According to RPBE//rev-vdW-DF2, the reaction Ru(C$_2$H$_5$)* + O* → Ru(CH$_3$CH)* + OH* on the Ru(0001) surface has a reaction barrier referenced to the separately adsorbed reactants of 1.66 eV.
According to rev-vdW-DF2, *Mo(CO)6 + *O → *Mo(CO)5 + *CO2 on Mo(321) (remark: this method missed its lab check; a lower path, on which other bonds change too, may exist) has a reaction barrier referenced to the separately adsorbed reactants of 2.25 eV.